Pca2₁ HfO2 with Ca on 3.12% and Nb on 6.25% of the cation sites, stress-free, one quasi-random Hf29Nb2CaO64 cell | PBEsol | mean static dielectric constant at fixed strain: 23.4 | static dielectric constant for E ∥ a (long axis), clamped cell: 21.0 | κ along b (static, fixed strain): 26.1 | static k value along the polar c axis at fixed strain: 23.1
gas-phase dissociation AlCl2(NHtBu) → AlCl(NHtBu) + Cl | r2SCAN-D4//ωB97X-D3(BJ) (remark: not checked against measurements) | D_0: 4.96 eV
self-trapped holes (a peroxide at charge +2) in amorphous InGaZnO4, on atoms within a few Å of an O site at the top of the valence band, originally bonded to Zn at 1.89 Å, Zn at 1.98 Å, Zn at 2.00 Å, Zn at 2.00 Å, Fermi level at the conduction band minimum, against the perfect film | HSE06 (remark: a learned potential made the glass; not checked against measurements, and a related check on crystals missed; a single hole may be bound too weakly; one site in one model) | E^f (q = +1): 2.01 eV
titanium disilicide in No. 70, random distribution of interstitial carbon, 6.2 per 100 lattice sites | PBEsol (remark: a cell changed shape, which a film might not allow) | typical C–C nearest-neighbor distance: 3.49 Å | typical d_NN(C→Ti): 2.42 Å | typical d_NN(C→Si): 1.90 Å | typical Ti–Ti nearest-neighbor distance: 3.14 Å | typical d_NN(Ti→Si): 2.55 Å | typical Si–Si nearest-neighbor distance: 2.48 Å
fluorinated monoclinic ZrO2(-111) surface at a F coverage of 18.0 nm⁻², reaction Zr(acac)* + F* + Hacac(g) → Zr(acac)2* + HF(g) at a top Zr atom (originally bonded to already come out onto the surface, 6.4 Å from its site, and has 6 F), in a rebuilt form of the surface, 1.33 nm² cell | rev-vdW-DF2//r2SCAN+rVV10 (remark: not checked against measurements; crowded by its periodic images; includes a rearrangement of the surface; the surface has many rebuilt forms, and lower ones may exist; the surface is metastable, as it has a lower form) | reaction energy of ligand uptake: -0.52 eV
intermediate minimum on the potential energy surface for the gas-phase ligand exchange ScBr3 + AlCl3 → ScBr2Cl + AlBrCl2, singlet, with both the old and the new bonds | PBE0-D3(BJ)//ωB97X-D3(BJ) (remark: not checked against measurements) | enthalpy change from the free reactants at 298 K: -161.7 kJ/mol
iridium in No. 225, Hf substituting for Ir at the (111) coherent twin boundary | r2SCAN (remark: not checked against measurements; the reference site may not be converged) | ΔE_seg (site adjacent to the fault plane, nearest position, negative = segregation favored): -0.100 eV | segregation energy at the lowest-energy site near the fault (negative = bound): -0.191 eV
amorphous In-Ga-Zn-O (In:Ga:Zn = 4:2:3), O atom (bonded to 2 In and 1 Zn; 2.83 Å from the defect) at an O vacancy holding one H (charge -1; as H on metal; the missing O was bonded to 2 In and 2 Zn; nearest metals Zn at 1.8 Å, Zn at 1.9 Å, In at 2.1 Å, In at 2.5 Å and Zn at 3.6 Å) | r2SCAN (remark: such values missed their lab check; a learned potential made the glass; it may ionize in a larger cell; metals trap two of the electrons, and in HSE06 such forms are almost never as stable as charge +1) | ¹⁷O quadrupolar coupling constant C_Q: -5.11 MHz | η_Q: 0.83
aluminum arsenide, carbon replacing aluminum (CAl), neutral, 1 unpaired electron, 1e20 defects/cm³ | PBEsol (partly with r2SCAN force constants) + T-matrix and Boltzmann transport (remark: the same calculation in r2SCAN missed its lab check; leaves out scattering by the defect's spin or reorientation; the change in the bonds probably reaches beyond the atoms calculated; from a small supercell, whose images affect the defect strongly) | mode-averaged phonon-defect scattering rate at ν = 0.5 THz: 0.012 ns⁻¹ | mode-averaged phonon-defect scattering rate at ν = 1 THz: 0.22 ns⁻¹ | mode-averaged phonon-defect scattering rate at ν = 1.5 THz: 1.6 ns⁻¹ | mode-averaged phonon-defect scattering rate at ν = 2 THz: 9.8 ns⁻¹ | mode-averaged phonon-defect scattering rate at ν = 3 THz: 65 ns⁻¹ | mode-averaged phonon-defect scattering rate at ν = 4 THz: 59 ns⁻¹
gas-phase abstraction Si(CH3)3(N(CH3)2) + OH → Si(CH2)(CH3)2(N(CH3)2) + H2O | PBE0-D3(BJ)//ωB97X-D3(BJ) | enthalpy of reaction at 298 K: -68.0 kJ/mol
bilayer of a-Al2O3 on top of a-In3GaZn2O8, model's 5 O atoms bonded to one Al, one Ga and one In in the amorphous In3GaZn2O8 in a stack | PBEsol on HSE06 geometries (remark: atoms' shifts narrowly missed their lab check; one small model of the interface) | mean initial-state ΔBE(O 1s) relative to the a-In3GaZn2O8 interior average: -0.20 eV | lowest value of the initial-state O 1s core-level shift (CLS) with the mean line inside the a-In3GaZn2O8 layer taken as zero: -0.46 eV | maximum O 1s binding-energy shift in the initial-state approximation, referenced to the mean in the amorphous In3GaZn2O8 interior: 0.10 eV
(101) face of alpha-cristobalite SiO2 carrying 4.9 hydroxyls per square nanometre as single silanols, C atom (in C2H7AlN; bonded to 2 H, C and Al) of the adsorbed product of the step O-AlEt2* + NH3 → O-AlEt(NH2)* + C2H6 (earlier: AlEt3 monomer binds at O-H and loses Et as C2H6), coverage 0.61 per nm² | r2SCAN ΔSCF on r2SCAN+rVV10 geometries (remark: not checked against measurements; the product may have lower forms) | C 1s binding energy minus that of C with bonds to 2 H, C and Al in triethylaluminium vapour: -0.38 eV | initial-state part of the C 1s shift (relative to C bonded to 2 H, C and Al in gaseous AlEt3): 0.05 eV | final-state (screening) part of the C 1s shift (relative to C bonded to 2 H, C and Al in gaseous AlEt3): -0.43 eV
SiH3SiH2 on Mo(110) | r2SCAN+rVV10//rev-vdW-DF2 (remark: the same calculation in rev-vdW-DF2 missed its lab check) | formation energy referenced to gas-phase SiH4 and H2: -2.47 eV
elementary step CH2CHCHC* → CHCHCHC* + H* at the Co/Si-terminated (100) surface of CoSi | rev-vdW-DF2 | length of the breaking C-H bond in the transition state: 1.61 Å | imaginary frequency of the transition state (magnitude, rigid slab): 767 cm-1 | net atomic Bader charges summed over the adsorbate in the transition state: -2.22 e | zero-point energy correction to the forward activation energy: -0.13 eV
Si at the (11-21)[1-100] symmetric tilt grain boundary in hcp Ru, one solute atom per 0.84 nm² | r2SCAN (remark: only its sign was checked against measurements; the host has moments that may be an artifact) | ΔW_sep per solute atom (Rice-Wang), solute at the most stable site of either fracture surface, negative for embrittlement: -1.19 eV | segregation-induced change in ideal work of fracture per unit area, solute at its most stable site on either fracture surface: -0.23 J m-2
an isolated pair of neutral Se and Tl atoms, lowest electronic state found, head-on collision, by centre-of-mass energy | scalar-relativistic LDA (remark: not checked against measurements) | apsis of the collision at 300 eV: 0.944 Å | apsis of the collision at 1000 eV: 0.701 Å | apsis of the collision at 3000 eV: 0.513 Å
dissociative electron ionisation of an isolated SiFCl3 molecule giving neutral SiFCl2, Cl⁺ and 2 outgoing electrons | CCSD(T)//ωB97X-D3(BJ) (remark: not checked against measurements) | thermochemical threshold E_th(0 K): 17.72 eV
a shorted capacitor of wurtzite AlN (0001) between VN(001) electrodes, 8 cation planes thick, rock-salt VN strained to fit the film, abrupt single-domain model, planes counted from the interface that the polarization points away from | r2SCAN+rVV10 (remark: not checked against measurements; the electrode is strained by up to 7.3%; an electrode reconstructed) | out-of-plane polar off-centering of cations relative to anions in cation plane 1: 0.59 Å | out-of-plane polar off-centering of cations relative to anions in cation plane 2: 0.59 Å | out-of-plane polar off-centering of cations relative to anions in cation plane 3: 0.59 Å | out-of-plane polar off-centering of cations relative to anions in cation plane 4: 0.59 Å | out-of-plane polar off-centering of cations relative to anions in cation plane 5: 0.59 Å | out-of-plane polar off-centering of cations relative to anions in cation plane 6: 0.59 Å
cleavage of the W–O bond by aqueous OH⁻ in the WO2(OH)-OWO2OH cluster model of WO3, 3 further explicit waters, etchant at 1 mol/L, hydrolysis | LC-ωPBE-D3(BJ)/SMD//B3LYP-D4 (remark: this method missed its lab check; the metal has fewer neighbors than in many solids, so may react far more easily than its film; the metal may hold too few waters; ωB97M-V's barriers on metals are below measured ones; forms with a further bridge, which can be much lower, were left out) | activation free energy at 25 °C (largest rise from the reactants or any earlier minimum): 47.0 kJ/mol | lg(k/s⁻¹) per bond from Eyring theory at 25 °C and c(etchant) = 1 mol/L: 4.6
substrate-free HfO2 film with a thickness of 5 cation layers, cut parallel to the (011) plane of the polar Pca21 crystal, polar axis c, bare | one-shot HSE06 on r2SCAN+rVV10 orbitals and geometries (remark: not checked against measurements; the k-mesh can miss a band edge) | electron affinity E_vac − E_C (bulk E_C, surface with positive bound polarization charge): 0.09 eV | bulk-based EA of the negatively polarized surface: 1.64 eV
aluminum nitride, hydrogen–carbon complex (H_i–C_N), charge -1, spin 1/2, about Cs symmetry, nucleus: C with 1 H at 1.76 Å and 4 Al at 1.91 to 1.96 Å, part of the defect, 1.76 Å from the atom with the most spin | r2SCAN on HSE06 geometries (remark: this charge is never the stable one) | net unpaired spin inside the atomic Voronoi polyhedron: 0.245 electrons
reaction (EtCp)* → cyclo[C(CHCH3)CHCHCHCH]* + H* on Al/Ni-terminated NiAl(110) | rev-vdW-DF2 (remark: this method missed its lab check) | E_a from the adsorbed reactant: 0.80 eV
C2H4(ads) on Ti5Si3(0001) with Si/Ti termination | detailed balance with unit sticking on r2SCAN+rVV10//rev-vdW-DF2 (remark: the same calculation in rev-vdW-DF2 missed its lab check on binding energies; run without spin, with rev-vdW-DF2's change with spin added; the program warned about an electronic state) | log10 of the desorption rate constant in s⁻¹ at 200 °C: -5.4 | log10 of the desorption rate constant in s⁻¹ at 300 °C: -1.5 | log10 of the desorption rate constant in s⁻¹ at 400 °C: 1.2
a free-standing (001) film of 6 cation layers cut from rutile (P42/mnm) GeO2, bare | r2SCAN+rVV10 (remark: not checked against measurements) | effective co-ordination number of cation layer 1, counting inwards from each face and averaging the two: 4.0 | effective co-ordination number of cation layer 2, counting inwards from each face and averaging the two: 5.8 | effective co-ordination number of cation layer 3, counting inwards from each face and averaging the two: 5.8